Q: What does PET-OMat-S (machine-learned potential) give for Ca$_{5}$AuZn$_{4}$ [#123]?
A: The stiffness matrix element C44 is 24.70 GPa and the isotropic Poisson ratio (VRH) is 0.244.

Q: What does SevenNet-l3i5 (machine-learned potential) give for Co$_{2}$ZnSi [#123]?
A: The stiffness matrix element C44 is 74.55 GPa, the isotropic Poisson ratio (VRH) is 0.337, the polycrystalline longitudinal sound velocity is 6.074 km/s, the transverse sound velocity v$_{t}$ of the polycrystalline aggregate is 3.015 km/s and the Debye temperature derived from elastic moduli is 446.8 K.